Computed values

crystal, system, method, "distance from the Si atom to its nearest neighbour, Se (charge 0) [Å]", "distance from the Si atom to its nearest neighbour, Se (charge -1) [Å]", "distance from the Si atom to its nearest neighbour, Se (charge -2) [Å]"
2H-tungsten diselenide, silicon interstitial, r2SCAN+rVV10, 2.10, 2.10, 2.09